Computed values

PBEsol on r2SCAN+rVV10 geometries gives a freestanding ZrO2 membrane with (011) faces and 8 cation layers, derived from the polar oIII polymorph (Pca2_1) (polar axis along c, 5 H2O adsorbed on each surface per 38 Å² cell) (remark: not checked against measurements) a ΔE_bulk of the parent phase relative to the m-phase (P21/c) of 52.3 meV per cation.